DFT results

crystal & space group & method & formation energy [eV per atom] \\
\hline
NbCoCu4 & F-43m & RPA@r²SCAN & 0.1 \\